Simulation summary

Q: What does DFT-PBEsol give for K3Cd3OCl8 (P1, no. 1) (two solute atoms far from each other) (remark: doubtful: the cells may differ in a second way, such as a distortion that only some of them made, so their differences needn't come from the stated change)?
A: The defect pairing energy (negative when pairing is favourable) is -0.037 eV.